Calculated properties

HSE06 on r²SCAN geometries gives an O atom (neighbours Ga at 1.83 Å (which has 4 O), Zn at 2.04 Å (4 O), In at 2.13 Å (5 O), Zn at 2.32 Å (4 O); 2.01 Å from the defect) at an O vacancy (charge +2; the missing O was bonded to 1 In, 1 Ga and 2 Zn; nearest metals Zn at 1.9 Å, In at 2.4 Å, Zn at 2.8 Å, Ga at 2.8 Å and Ga at 3.6 Å) in amorphous indium gallium zinc oxide with an atomic ratio of In:Ga:Zn = 2:1:1 (remark: such values missed their lab check; a learned potential made the glass; includes a lasting rearrangement of the glass; the sign means little, as η is near 1) a quadrupole coupling C_Q of ¹⁷O of -2.70 MHz and a field-gradient asymmetry η of 0.95.
HSE06 on r²SCAN geometries predicts that an O atom (bonded to 1 In and 2 Zn; 2.80 Å from the defect) at an O vacancy holding one H (charge +1; as H on metal; the missing O was bonded to 2 In and 2 Zn; nearest metals Zn at 1.9 Å, In at 2.0 Å, In at 2.2 Å, Zn at 2.4 Å and Zn at 3.0 Å) in amorphous indium gallium zinc oxide with an atomic ratio of In:Ga:Zn = 5:1:6 (remark: such values missed their lab check; a learned potential made the glass) has a quadrupole coupling C_Q of ¹⁷O of 3.88 MHz.
r2SCAN meta-GGA predicts that an O atom (neighbours Ga at 1.90 Å (which has 5 O), In at 2.10 Å (6 O), In at 2.13 Å (5 O), Ga at 2.24 Å (5 O); 3.43 Å from the defect) at an O vacancy holding one H (charge +1; as H on metal; the missing O was bonded to 1 In and 2 Ga; nearest metals Ga at 1.8 Å, In at 2.0 Å, Ga at 2.7 Å, Ga at 3.0 Å and In at 3.2 Å) in amorphous In-Ga oxide (In:Ga = 1:1) (remark: such values missed their lab check; a learned potential made the glass) has a quadrupole coupling C_Q of ¹⁷O of 2.66 MHz and a field-gradient asymmetry η of 0.73.
HSE06 on r²SCAN geometries gives an O atom (bonded to 1 In, 1 Ga and 2 Zn; 3.42 Å from the defect) at interstitial H (charge -1; as a hydroxyl; nearest metals Zn at 2.4 Å, In at 2.7 Å, In at 2.8 Å, Ga at 2.8 Å and Ga at 3.0 Å) in amorphous indium gallium zinc oxide with an atomic ratio of In:Ga:Zn = 1:3:2 (remark: such values missed their lab check; a learned potential made the glass; it may ionize in a larger cell; metals trap two of the electrons, and in HSE06 such forms are almost never as stable as charge +1) a quadrupole coupling C_Q of ¹⁷O of 1.20 MHz.
r2SCAN meta-GGA predicts that an O atom (bonded to 1 In, 1 Ga and 2 Zn at 1.82 to 2.38 Å) in a-InGaZnO4 model prepared by cooling at 3 K/ps (defect-free quenched configuration #3) (remark: such values missed their lab check; a learned potential made the glass) has a quadrupole coupling C_Q of ¹⁷O of -3.44 MHz and a field-gradient asymmetry η of 0.85.
r²SCAN with semicore states gives an O atom (bonded to 3 In at 2.07 to 2.15 Å) in amorphous indium zinc oxide with an atomic In:Zn ratio of 1:1 (defect-free quenched configuration #3) (remark: such values missed their lab check; a learned potential made the glass) a quadrupole coupling C_Q of ¹⁷O of 2.67 MHz.
r2SCAN meta-GGA predicts that an O atom (bonded to 1 Ga and 2 Zn at 1.85 to 1.98 Å) in amorphous Ga-Zn oxide (Ga:Zn = 1:2) (defect-free, quenched sample 2) (remark: such values missed their lab check; a learned potential made the glass) has a quadrupole coupling C_Q of ¹⁷O of 4.84 MHz and a field-gradient asymmetry η of 0.33.
r²SCAN with semicore states gives an O atom (bonded to 2 In and 1 Zn at 1.96 to 2.07 Å) in amorphous In-Ga-Zn oxide (In:Ga:Zn = 4:1:1) (defect-free, quenched sample 2) (remark: such values missed their lab check; a learned potential made the glass) a quadrupole coupling C_Q of ¹⁷O of 5.41 MHz.